DFT results

Compound; Symmetry; System; Theory; Remark; Result
Ca3Mg; P-6m2; -; MACE-MPA-0 (machine-learned potential); -; E_f 0.04 eV atom⁻¹
Ga5IrTa3; P-62m; -; PET-OMat-S (machine-learned potential); without LO-TO splitting; highest Γ-point phonon frequency 250 cm^-1
Cu3S2SeTaTe; Cm; -; r²SCAN; doubtful; electron effective mass 1.06 m₀
S3Se3SnW2; Cm; -; DD-RSH-CAM+SOC; -; calculated energy band gap 0.52 eV
CoGeTa; P6_3mc; -; SevenNet-l3i5 (machine-learned potential); -; E_f -0.36 eV atom⁻¹
Se2Te2TiZr; P3m1; uniaxial strain ε = +1% along [11-20]; rVV10; -; V/N 27.3 A^3/atom
VCuAl2; P4/mmm; -; GGA-PBEsol; -; "stiffness matrix element C13 102.5 GPa; stiffness matrix element C33 220.9 GPa; stiffness matrix element C44 105.8 GPa; orientationally averaged unscreened plasma frequency 4.098 eV; in-plane Drude plasma frequency 3.989 eV; bare c-axis plasma frequency ωp,c 4.307 eV"
Ga4Se3STe2; Cm; -; GGA-PBEsol; -; calculated energy band gap 1.54 eV